1. Sc3Al2N5 (R-3m, No. 166), +3% shear deformation between [1-100] and [0001]: DFT (PBEsol) harmonic average of the effective mass of holes over crystal directions 0.443 m_0, energy relative to the unstrained structure 4.122 meV/atom, stress in shear 4.393 GPa
2. Ir2Pd (I4/mmm, No. 139), biaxially strained by -0.8% in the (001) plane: PET-OMat-S (machine-learned potential) lowest zone-center optical phonon frequency (negative if imaginary) 117.2 cm^-1
3. CaCu2O4 (I41/a, No. 88), biaxially strained by -4.5% in the (001) plane: DFT (PBEsol) (remark: doubtful) harmonic average of the effective mass of holes over crystal directions 3.285 m_0
4. InAlN2 (P3m1, No. 156): B3LYP theoretical Eg^dir 2.064 eV [lab value: Al0.5In0.5N (alloy, wurtzite, P63mc): optical gap 2.56 eV (film, sputtered on sapphire, degenerate n-type 10^20-10^21 cm-3, Burstein-Moss shifted)]
5. Ga4Se3S (P3m1, No. 156): r²SCAN+D3(BJ) harmonic average of the effective mass of holes over crystal directions 0.368 m_0
6. W4S3Se5 (Pm, No. 6): DFT-LDA theoretical Eg^dir 1.173 eV
7. Mg2PtLi (P63/mmc, No. 194): PET-OMAD-S (machine-learned potential) lowest zone-center optical phonon frequency (negative if imaginary) 63.97 cm^-1
8. LuAgS2 (I41/amd, No. 141), biaxially strained by +0.8% in the (100) plane: HSE06@PBE theoretical bandgap energy 1.7 eV
9. hexagonal strontium manganite (P63/mmc, No. 194): LAK (remark: not the ground state) total magnetic moment per atom 0.6 μB/atom
10. Sr3SnTi2O9 (P4/mmm): optB88-vdW (remark: doubtful) harmonic average of the effective mass of holes over crystal directions 1.199 m_0
11. Hf7NbN8 (C2/m, No. 12): SevenNet-l3i5 (machine-learned potential) average volume per atom 12 Å³/atom
12. HfZr3O8 (Pmm2, No. 25): mBJ theoretical bandgap energy 5.1 eV